DFT results

compound, symmetry, case, theory, remark, result
AlSb (aluminium antimonide), -, "germanium-on-aluminum substitution (Ge_{Al}), q = -1, Ge displaced from the lattice site on relaxation, similar to a vacancy–interstitial complex, without phonon–carrier scattering", r2SCAN + T-matrix and Boltzmann transport, this method missed its lab check on dopants that give free carriers; the defect's scattering is probably a little low, threshold defect concentration (lowering the lattice thermal conductivity at 300 K by 10%) 1.8e+18 cm⁻³; threshold defect concentration (lowering the lattice thermal conductivity at 300 K by 50%) 2.6e+19 cm⁻³
Cu, Fm-3m, "solute Pb on the (111) surface, unreconstructed, with the B step (close-packed, with a triangular microfacet), on the vicinal (332) surface with terraces 11.7 Å wide, one Pb per 7.6 Å of step", DFT-PBEsol, the same calculation in r2SCAN+rVV10 missed its lab check; sensitive to the k-mesh, "binding energy to the step (from its best terrace site to its best step site, positive if it gathers at steps) 0.37 eV; change in the step energy per length (on moving the Pb from the terrace to the step) -49 meV/Å; log10 of the ratio of its best step site's occupancy to its best terrace site's (dilute Boltzmann estimate at 25 °C) 6.3; log10 of the ratio of its best step site's occupancy to its best terrace site's (dilute Boltzmann estimate at 200 °C) 4.0; log10 of the ratio of its best step site's occupancy to its best terrace site's (dilute Boltzmann estimate at 400 °C) 2.8"
RhCl(CO)2* dissociation into RhCl(CO)* and CO* on Rh(111) with 5.0 preadsorbed C2H5 per nm², -, A = 1.01 nm², optB88-vdW//rev-vdW-DF2, the same calculation in rev-vdW-DF2 missed its lab check on clean surfaces' barriers; the saddle has no imaginary mode on a rigid slab, "energy of the transition state relative to the gas-phase reactant -2.17 eV; energy of the transition state less that on the clean surface, both relative to the gas 1.09 eV"
"attack of HF2⁻, accompanied by NH4⁺, that cleaves the Si–N bond of Si(CH3)(NH2)2-NHSiH3 (a molecular model of SiCN) in water", -, "explicit solvation by 3 extra waters, 1 molar etchant in preassociated form, associative channel", ωB97M-V/SMD//B3LYP-D4, this method missed its lab check, "Gibbs energy of the reactant complex relative to the separated reactants (25 °C) 8.3 kJ/mol; Gibbs energy of the first transition state relative to the separated reactants (Si-F forms, 25 °C) 25.6 kJ/mol; Gibbs energy of the first intermediate relative to the separated reactants (adduct, 25 °C) -32.1 kJ/mol; Gibbs energy of the second transition state relative to the separated reactants (H transfer, 25 °C) -15.9 kJ/mol; Gibbs energy of the second intermediate relative to the separated reactants (adduct, 25 °C) -23.7 kJ/mol; Gibbs energy of the third transition state relative to the separated reactants (Si-F forms, 25 °C) -2.8 kJ/mol"
monoclinic hafnium dioxide, -, "vacancy–magnesium complex (V_{O}–Mg_{Hf}), O site in a shell of 3 Hf, mean radius 2.08 Å, charge states +1 and 0 with net moments of 1 μB and 0 μB respectively", DD-r2SCAN, one charge is never the lowest (negative U); from an extrapolated curve; such values missed their lab check, "relaxation energy (charge +1, from the geometry of charge 0) 1.38 eV; Huang Rhys factor (charge +1, from the geometry of charge 0) 41"
α-cristobalite SiO2(101) with 4.9 single silanols per nm², -, "loss peak (mostly the antisymmetric B-O stretch of OH bonded to B) in the infrared difference spectrum (after less before, reacting groups only, field normal to the surface, 20 cm-1 line width) of the step B-O-H* + HfCl4 → B-O-HfCl3* + HCl (earlier: BCl3 binds at O-H and loses Cl as HCl, then H2O replaces the grafted group's Cl with OH, releasing HCl (twice)), 1.6 nm² cell", r2SCAN+rVV10, such values missed their lab check in r2SCAN+rVV10; the product may have lower forms, harmonic wavenumber 1368 cm-1
amorphous In-Zn-O with In:Zn = 1:1, -, "In atom (with a share of the trapped electrons; neighbours O at 2.08, 2.09 and 2.10 Å; nearest metal Zn at 2.60 Å; 1.22 Å from the defect) at an O vacancy (charge 0; the missing O was bonded to 1 In and 2 Zn; nearest metals In at 1.2 Å, Zn at 1.8 Å, Zn at 1.8 Å, In at 3.4 Å and Zn at 3.5 Å)", HSE06 on r2SCAN geometries, "such values missed their lab check, which had only other elements; a learned potential made the glass", quadrupole coupling C_Q of ¹¹⁵In 95 MHz; field-gradient asymmetry η 0.62
4H-SiC, P63mc, "Mg on Si's site next to Si on C's site, 4H polytype, charge +1, spin 1/2, on the hexagonal site of Si and the quasi-cubic site of C, about Cs symmetry, nucleus: Si with 3 C at 1.87 to 1.90 Å and 1 Si at 2.30 Å, 2.3 Å from the atom with the most spin", DD-PBE0 on HSE06 geometries, this charge is never the stable one, net spin on the atom (in its Voronoi cell) 0.009 electrons
hexagonal La2O3, P-3m1, "N on O's site next to a vacancy of O, charge 0, at a 4-fold site of O and a 6-fold site of O, Cs symmetry, local vibrational mode: the only one", RPBE at r2SCAN's lattice, "its lab check passed, but had no case like this; may lie within the host's longitudinal optical band", harmonic wavenumber 554 cm-1
Br-passivated 2×1 Si(100) surface with each dimer atom capped by a single Br, -, "one impact of a neutral 25 eV F atom, incident along the surface normal, on a trajectory passing 0.93 Å from the Br atom 2.1 Å above the top and 0.70 Å from the Si atom at the top, substrate at 0 K, depth measured down from the topmost host atom, negative above it", r2SCAN molecular dynamics, "one trajectory, not a mean", distance from the projectile to its nearest atom (at 561.2 fs) 1.64 Å
Ga in place of one Ni atom in the top plane of the ferromagnetic Ni(100) surface, -, -, BEEF-vdW on rescaled rev-vdW-DF2 geometries, the same calculation in rev-vdW-DF2 missed its lab check on pure metals, "substitution energy (Ga taken from gaseous GaH3 minus 3/2 H2, Ni returned to ferromagnetic solid Ni) -2.85 eV; segregation energy (from the like site 5.2 Å deep, negative if this site is favored) -0.51 eV"
elementary step SiH(CH3)3* → Si(CH3)3* + H* on the Ru(0001) surface precovered by 3.1 Me-amd nm⁻², -, "1.59 nm² cell, Me-amd: N,N'-dimethylacetamidinate", r2SCAN+rVV10//rev-vdW-DF2, "the same calculation in rev-vdW-DF2 missed its lab check on clean surfaces' barriers; the barrier may be too high, as the path starts above the reactants' lowest state", activation barrier from the adsorbed reactant 0.90 eV; energy of the transition state relative to the gas-phase reactant 0.48 eV
InGaZnO4, P2/m, "Li on Zn's site next to Si on Ga's site, with its cations ordered, net spin 1 μB at charge +1 and 0 μB at charge 0", hybrid DFT (HSE06), "from an extrapolated curve; such barriers missed their lab check, and real ones can be far lower", Marcus capture barrier (electron capture at charge +1) 0.29 eV; classical capture barrier from the configuration-coordinate curves (hole capture at charge 0) 0.18 eV; Marcus capture barrier (hole capture at charge 0) 0.16 eV
Hf0.5Zr0.5O2 on SiO2/Si(001), -, O atom (bonded to 2 Si at 1.59 to 1.72 Å with an angle of 149°; 2.3 Å from the defect's centre; 1.4 Å into the amorphous SiO2 from the Si/SiO2 interface at the channel's lower face) at interstitial H (charge -1; 2.5 Å into the amorphous SiO2 from the SiO2/Hf0.5Zr0.5O2 interface nearest the channel's lower face) in a stack, r2SCAN ΔSCF on HSE06 geometries, atoms' shifts narrowly missed their lab check; one small model of the interface; atoms move off their sites, core-level O 1s binding-energy shift (relative to the mean line inside the amorphous SiO2 on the channel's upper face without the defect) -1.36 eV
the aqueous cleavage of the Hf-O bond of Hf(OH)F2-OHf(OH)3 (a cluster model of HfO2) by H2O2 (keeping its O-O bond), -, "3 further explicit waters, etchant at 1 mol/L, a path on which the metal first binds the new group", PBE0-D3(BJ)/SMD//B3LYP-D4, "this method missed its lab check; the change with temperature is unreliable; the metal has fewer neighbors than in many solids, so may react far more easily than its film; the metal may hold too few waters; ωB97M-V's barriers on metals are below measured ones; forms with a further bridge, which can be much lower, were left out", "log10 of the Eyring rate per bond in s⁻¹ (80 °C, 1 mol/L of etchant) 3.9"
a-In–Ga–Zn–O with cation ratio In:Ga:Zn = 2:1:3, -, "O atom (neighbours Zn at 1.94 Å (which has 4 O), Zn at 1.97 Å (4 O), In at 2.08 Å (5 O), Zn at 2.47 Å (5 O); 3.86 Å from the defect) at an O vacancy (charge +2; the missing O was bonded to 1 In and 3 Zn; nearest metals Zn at 1.9 Å, Zn at 2.1 Å, In at 2.5 Å, Zn at 2.6 Å and Zn at 3.1 Å)", LAK on r2SCAN geometries, such values missed their lab check; a learned potential made the glass, quadrupole coupling C_Q of ¹⁷O 4.14 MHz; field-gradient asymmetry η 0.70
HfZrO4, Cmmm, "Ba on Hf's site, in the growth that favours it most, with chemical potentials relative to the elements of -5.74 eV for Ba and -9.21 eV for Hf", r2SCAN with HSE06 band edges + a polaron self-interaction correction, the host itself is unstable; the chemical potentials are unsure; not converged with the cell's size; not checked against measurements, formation energy with Fermi level at valence band top (charge -1) 6.79 eV
transition state of the gas-phase ligand exchange V(N(CH3)2)4 + Si2H6 → VH(N(CH3)2)3 + CH3N(CH3)SiH2SiH3, -, doublet pathway, ωB97X-D3(BJ), -, Si-N distance (forming bond) 1.93 Å; Si-N Mayer bond order (forming bond) 0.62
amorphous In-Ga-Zn oxide (In:Ga:Zn = 2:3:1), -, "O atom (bonded to 2 In, 1 Ga and 1 Zn at 1.84 to 2.25 Å), defect-free, quenched sample 4", HSE06 on r2SCAN geometries, such values missed their lab check; a learned potential made the glass, quadrupole coupling C_Q of ¹⁷O 2.10 MHz
α-aluminium oxide, "R-3c, rhombohedral", "rhodium-on-aluminum substitution (Rh_{Al}), charge -3, spin 1/2, about C1 symmetry, nucleus: O with 3 Al at 1.77 to 1.87 Å and 1 Rh at 2.06 Å, 2.06 Å from the atom with the most spin", PBEsol on HSE06 geometries, this charge is never the stable one, isotropic ¹⁷O hyperfine coupling a -2.04 MHz; axial ¹⁷O hyperfine coupling b (A∥ = a + 2b) -4.80 MHz; quadrupole coupling eQVzz/h of ¹⁷O -1.46 MHz; net spin on the atom (in its Voronoi cell) 0.033 electrons
a parallel bilayer of MgBr2 on GaSe in AbbA CaB stacking, -, "sites lettered from the bottom, anions in capitals, strained to a common lattice", rev-vdW-DF2 with spin-orbit coupling, not checked against measurements, calculated band gap 1.73 eV
amorphous Ga-Zn-O with Ga:Zn = 1:1, -, "Ga atom (neighbours O at 1.83 and 1.89 Å; H at 1.56 Å; nearest metal Zn at 2.54 Å; 1.56 Å from the defect) with the most spin in its sphere at an O vacancy with one H 2.5 Å away (charge 0; as H on metal; the missing O was bonded to 1 Ga and 2 Zn; the metals nearest to the vacant site are Ga at 1.6 Å, Zn at 1.7 Å, Zn at 2.3 Å, Ga at 3.2 Å and Ga at 3.4 Å)", HSE06 on r2SCAN geometries, not checked against measurements; a learned potential made the glass; this method's Ga and In couplings were 30 to 70% too small in two measured radicals; the isotropic part lacks core polarization; this form is never the stable one in HSE06, isotropic ⁶⁹Ga hyperfine coupling 693 MHz; principal ⁶⁹Ga hyperfine value (smallest in size) 611 MHz; principal ⁶⁹Ga hyperfine value (middle in size) 615 MHz; principal ⁶⁹Ga hyperfine value (largest in size) 854 MHz
pristine platinum (111) substrate, -, "O atom (bonded to Ru) of intact adsorbed RuO4, adsorption density 0.94 nm⁻²", r2SCAN ΔSCF on r2SCAN+rVV10 geometries, not checked against measurements, "initial-state part of the O 1s shift (relative to O bonded to Ru in gaseous RuO4, after adding the adsorbate-free surface's work function) -0.76 eV"
F out-diffusion at the Si/Ti-terminated (131) face of C54-type TiSi2, -, "axes a < b < c, the most weakly bound atom of an adsorbed layer of 5.4 F atoms/nm² (4 per cell), with the others left on the surface, from its most stable site 2.15 to 4.3 Å deep to that up to 2.15 Å deep", RPBE on rescaled rev-vdW-DF2 geometries, "not checked against measurements; metastable, as a structure with a displaced host atom lies lower; the saddle leads to a state with a displaced host atom", overall barrier (without zero-point energy) 1.25 eV